{"compound": "BaYbSi4N7", "space_group": "P63mc", "method": "r²SCAN and HSE06", "highest polar LO phonon frequency [cm-1]": 1057}